DFT results

AlTi2 in No. 139, Vac_Al^{×} defect, 27-atom cell; HSE06; electronic DOS in a window of about ±0.4 eV centered on the Fermi energy 0.404 states/eV per atom